Computed values

optB88-vdW//rev-vdW-DF2 gives c-[C(CC)CHCHCHCHCH]* + O* → c-[C(CC)CCHCHCHCH]* + OH* on Mo(111) (remark: the same calculation in rev-vdW-DF2 missed its lab check) a barrier height from the separately adsorbed reactants of 1.21 eV.
RPBE//rev-vdW-DF2 predicts that the reaction Ru(tmm)(CO)3* + O* → Ru(CH2C(CH)CH2)(CO)3* + OH* on Ru(10-15) (tmm: trimethylenemethane) (remark: a lower path, on which other bonds change too, may exist; only an estimate, as no saddle converged) has a barrier height from the separately adsorbed reactants of 1.97 eV.
RPBE//rev-vdW-DF2 predicts that the reaction cyclo[CCH(O)CHCH2CHCH]* + O* → cyclo[CCH(O)CHCHCHCH]* + OH* on Ir(211) has a barrier height from the separately adsorbed reactants of 1.43 eV.
optB88-vdW//rev-vdW-DF2 gives the surface reaction CHC(CF3)O(ads) + O(ads) → CC(CF3)O(ads) + OH(ads) on Rh(211) (remark: the same calculation in rev-vdW-DF2 missed its lab check) a barrier height from the separately adsorbed reactants of 0.84 eV.